LiNbO3-type ZnTiO<sub>3</sub> by r²SCAN -> n(Zn 3d) per atom summed over filled states 9.9, Zn 3d-band center vs. VBM (occupied states) -4.32 eV, n(Ti 3d) per atom summed over filled states 2.0, Ti 3d-band center vs. VBM (occupied states) -3.28 eV, n(O 2p) per atom summed over filled states 5.0, O 2p-band center vs. VBM (occupied states) -2.58 eV
NiSeO<sub>2</sub> (P1) by r²SCAN+U -> n(Ni 3d) per atom summed over filled states 8.2, Ni 3d-band center vs. VBM (occupied states) -3.88 eV, n(Se 4p) per atom summed over filled states 3.0, Se 4p-band center vs. VBM (occupied states) -3.68 eV, n(O 2p) per atom summed over filled states 4.9, O 2p-band center vs. VBM (occupied states) -3.97 eV
RbMnP3O9 (Pnma) by r²SCAN+U -> n(O 2p) per atom summed over filled states 5.0, O 2p-band center vs. VBM (occupied states) -4.24 eV
Cu<sub>5</sub>AgAl<sub>2</sub> (Pbam) by r²SCAN -> n(Cu 3d) per atom summed over filled states 9.8, normalized first moment of the occupied Cu 3d projected density of states about E<sub>F</sub> -3.40 eV, n(Ag 4d) per atom summed over filled states 9.8, normalized first moment of the occupied Ag 4d projected density of states about E<sub>F</sub> -5.94 eV, n(Al 3p) per atom summed over filled states 2.7, normalized first moment of the occupied Al 3p projected density of states about E<sub>F</sub> -4.01 eV